Simulation summary

SnHgLi2 (space group Fm-3m) was studied in DFT-r2SCAN, where its E_form equals -0.34 eV atom⁻¹.